First-principles data

| Crystal | Space group | Case | Theory | Remark | Result |
|---|---|---|---|---|---|
| RbCu2TaTe4 | Ama2 | - | r²SCAN + SOC | The undoped crystal's own electrons and holes change the coefficient by 10 μV/K or more up to 10¹⁸ per cm³ at 900 K, and the second set's often at heavier doping and lower temperature too. Those values hang on the gap, and on giving electrons and holes the same relaxation time. r2SCAN usually makes a gap too narrow. HSE06 gives these bands a gap of 1.70 eV | S_a (undoped, 600 K) 809 uV/K; b-axis Seebeck coefficient α_b (undoped, T = 600 K) 560 uV/K; intrinsic S_cc(600 K) 224 uV/K |
| InYS₂ | R3m, No. 160 | - | r²SCAN + SOC | - | S_a (undoped, 600 K) -9 uV/K |
| V3O7 | P21 | - | r²SCAN+U | - | V–O nearest-neighbor distance 1.67 angstrom |
| AlHgTeI | P3m1, No. 156 | - | r²SCAN+rVV10 | - | V_zz(Hg) -2.10 ×10²¹ V/m²; EFG asymmetry parameter η at the Hg site 0.00; absolute value of the nuclear quadrupole coupling constant of mercury 19.6 MHz; highest NQR transition frequency for Hg 9.81 MHz |
| MnS₂O₈ | P1̄, No. 2 | - | HSE | - | magnitude of the largest Mn magnetic moment within atomic spheres 2.64 μ_B |
| CaAg2NpBr8 | P2/m | - | r²SCAN+rVV10 | - | calculated energy gap 0.8 eV |
| Pt₆IrCo₅ | Immm, No. 71 | - | r²SCAN | - | V_zz(Ir) 5.61 ×10²¹ V/m²; EFG asymmetry parameter η at the Ir site 0.49; absolute value of the nuclear quadrupole coupling constant of iridium 111 MHz; highest NQR transition frequency for Ir 57.5 MHz |
| AgPdLa₃ | C2/m, No. 12 | - | r²SCAN | - | V_zz(Pd) 11.9 ×10²¹ V/m²; EFG asymmetry parameter η at the Pd site 0.89; absolute value of the nuclear quadrupole coupling constant of palladium 189 MHz; highest NQR transition frequency for Pd 51.0 MHz; V_zz(Ag) 9.03 ×10²¹ V/m²; EFG asymmetry parameter η at the Ag site 0.55 |
| Zn₅Zr₄La | P4/mmm, No. 123 | - | r²SCAN | - | Curie–Weiss temperature 17 K |
| Hg₂CuTlF₈ | P1̄, No. 2 | - | r²SCAN+U | - | V_zz(Hg) -7.21 ×10²¹ V/m²; EFG asymmetry parameter η at the Hg site 0.40; absolute value of the nuclear quadrupole coupling constant of mercury 67.5 MHz; highest NQR transition frequency for Hg 34.6 MHz |
| Ni₇Co₃ | C2/m, No. 12 | - | r²SCAN + SOC | - | magnetocrystalline anisotropy energy per unit volume 0.60 MJ/m³; anisotropy energy E_ani 0.040 meV per magnetic atom; μ₀H_K 1.3 T; magnetic hardness parameter κ 0.73; theoretical maximum energy product 278 kJ/m³ |
| Al4SiO8 | C2/m | interstitial Al, in the growth that favours it most | r²SCAN with HSE06 band edges | - | energy of formation for net charge +2 with the electron chemical potential at the VBM -3.17 eV; energy of formation for net charge +1 with the electron chemical potential at the VBM -0.59 eV |
| GdBiCu2O2S2 | P4mm | - | r²SCAN + SOC | - | orbital magnetic moment of gadolinium with spins along c 0.016 μ_B; μ_orb of Gd (spins ∥ a) 0.018 μ_B |
| hexagonal Mg2Ni | P6222 | - | r²SCAN | - | hyperbolic spectral bandwidth Δ(ħω) 0.00 eV |
| Ba₅Ge₂Bi | I4/mcm, No. 140 | - | r²SCAN | - | net magnetization 0.0 μB per atom |
| MgSO4·H2O | C2/c | at 300 K | r²SCAN | - | percentage of the inverse lifetime of heat-carrying phonons due to four-phonon collisions 12; coherences' conductivity κ_C as a percentage of total lattice thermal conductivity 7 |
| MgCd4Te5 | R3m | holes | r²SCAN + SOC | - | maximum power factor divided by relaxation time at 600 K with a Seebeck coefficient magnitude of at least 100 μV/K 11 ×10¹⁰ W/(m K² s) |
| NpPa₃Na₄N₈ | R3̄m, No. 166 | - | r²SCAN | - | energy above the hull (EAH) 19 meV atom⁻¹ |
| LiTaO₃(112̄0) covered by Co(0001) | - | - | r²SCAN+rVV10 | this method failed a lab check: a work of adhesion's change between two substrates | work of separation 1.16 J/m^2; work of adhesion W_ad (at most 2γ_metal) 1.16 J/m^2; contact angle θ 123 deg |
| tsumoite (BiTe) | - | - | HSE06 + SOC | - | S_a (undoped, 900 K) -24 uV/K; intrinsic S_cc(300 K) -17 uV/K; intrinsic S_cc(600 K) -64 uV/K; intrinsic S_cc(900 K) -134 uV/K |
| SnRhBa₂ | R3m, No. 160 | - | r²SCAN+rVV10 | - | V_zz(Rh) 9.76 ×10²¹ V/m²; EFG asymmetry parameter η at the Rh site 0.09; V_zz(Sn) 14.4 ×10²¹ V/m²; EFG asymmetry parameter η at the Sn site 0.04 |
| Ta₂O₅ | Cm, No. 8 | substitutional sulfur impurity at the oxygen site, 2a position (0.59, 0, 0.37), optimal growth conditions for forming this defect | r²SCAN with HSE06 band edges | further charges may be stable | energy of formation for net charge 0 with the electron chemical potential at the VBM 0.10 eV |
| Co₂MnTi | P4/mmm, No. 123 | - | r²SCAN + SOC | - | orbital magnetic moment of manganese with spins along c 0.016 μ_B; μ_orb of Ti (spins ∥ a) -0.015 μ_B; μ_orb of Mn (spins ∥ a) 0.014 μ_B |
| C₁₂H₂₂Au₂Cl₆F₄P₂ | C2/m, No. 12 | gold-197 Mössbauer spectra | r²SCAN+rVV10 | - | quadrupolar splitting for Au -6.15 mm/s; V_zz(Au) -57.9 ×10²¹ V/m²; EFG asymmetry parameter η at the Au site 0.07 |
| FeRaAsO | P4/nmm, No. 129 | - | r²SCAN | - | net magnetization 0.1 μB per atom |
| AlCaSiH | P3m1, No. 156 | 600 K | r²SCAN | - | percentage of the inverse lifetime of heat-carrying phonons due to four-phonon collisions 28 |
| BaLa2TiN4 | Cmcm | - | HSE06 + SOC | - | S_a (undoped, 900 K) -592 uV/K; b-axis Seebeck coefficient α_b (undoped, T = 900 K) -1156 uV/K; intrinsic S_cc(900 K) -1157 uV/K |
| V₂SnBaO₈ | P3̄, No. 147 | 300 K | r²SCAN | - | anharmonic linewidth/frequency (heat-capacity-weighted, %) 5.5 |
| I41md NbP(001) on R-3c Ba3W2O9(11-20) | - | - | r²SCAN+rVV10 with HSE06 band edges | this method failed a lab check: a barrier's change between two metals on one substrate | Schottky barrier height for electrons 3.48 eV; Schottky barrier height for holes 1.44 eV |
| Sr2LaGaO5 | Fmmm | V on Ga's site | r²SCAN with HSE06 band edges | - | emission FWHM at room temperature for hole capture in charge state +1 0.73 eV |
| AuMgBa₂ | R3m, No. 160 | - | r²SCAN+rVV10 | - | enthalpy of formation -0.4 eV atom⁻¹ |
| HgK₂BrCl₃ | R3̄m, No. 166 | - | r²SCAN+rVV10 | - | V_zz(Hg) 0.95 ×10²¹ V/m²; EFG asymmetry parameter η at the Hg site 0.00; absolute value of the nuclear quadrupole coupling constant of mercury 8.87 MHz; highest NQR transition frequency for Hg 4.44 MHz |